Calculated properties

| Crystal | Functional | Remark | log10 of the forward rate constant in s⁻¹ at 200 °C | log10 of the forward rate constant in s⁻¹ at 300 °C | log10 of the forward rate constant in s⁻¹ at 400 °C | lg(k_rev/s⁻¹) at 300 °C, site-normalised, unit coverages |
|---|---|---|---|---|---|---|
| CH₃C(O)₂CHC(CH)O* → CH₃C(O)₂CHC(C)O* + H* on Ru(101̄1) | harmonic transition-state theory on rev-vdW-DF2 | this method missed its lab check on barriers | 9.7 | 10.3 | 10.8 | 4.7 |
| CH₂OH* → HCHO* + H* on Mo(110) | harmonic transition-state theory on optB88-vdW//rev-vdW-DF2 | the same calculation in rev-vdW-DF2 missed its lab check on barriers | 7.1 | 8.2 | 8.9 | -3.2 |